- amorphous SiO2 with 4.1 OH per nm², band of the antisymmetric N-C stretch of CH3 bonded to N (mixed with the antisymmetric Si-O stretch of O bonded to two Si; the lower in wavenumber of 2 such; one mode per cell) at the reacting site after the step O-H* + SiMe2(NMe2)2 → O-SiMe(NMe2)2* + CH4, 1.5 nm² cell: rev-vdW-DF2 (remark: not checked against measurements; one small patch, and a learned potential made the glass; the product may have lower forms) infrared intensity I$_⊥$ (per cell, field perpendicular to the surface plane) 200 km/mol